Computed values

- an antiparallel bilayer of SnS2 sliding from AbC AcB to AbC BaC stacking, at -2% biaxial strain, sites lettered from the bottom, anions in capitals: optB86b-vdW (remark: not checked against measurements; sensitive to the choice of valence shells) Frenkel-Kontorova shear soliton energy 0.745 eV/nm, tensile domain-wall energy per unit length in the FK model 1.224 eV/nm, tensile domain wall width (Frenkel-Kontorova model) 6.28 nm
- a parallel bilayer of H-MoTe2 sliding from AbA BcB to AbA CaC stacking, at -4% biaxial strain, sites lettered from the bottom, anions in capitals: rev-vdW-DF2 (remark: not checked against measurements; sensitive to the choice of valence shells) Frenkel-Kontorova shear soliton energy 0.973 eV/nm, tensile domain-wall energy per unit length in the FK model 1.538 eV/nm, tensile domain wall width (Frenkel-Kontorova model) 6.34 nm
- a bilayer of α-In2Se3 (fourfold side up) on α-In2Se3 (fourfold side down) sliding from AbBcA BaCcB to AbBcA CbAaC stacking, at +1% biaxial strain, sites lettered from the bottom, anions in capitals: DFT (LDA) (remark: not checked against measurements) Frenkel-Kontorova shear soliton energy 0.743 eV/nm, tensile domain-wall energy per unit length in the FK model 1.353 eV/nm, tensile domain wall width (Frenkel-Kontorova model) 5.41 nm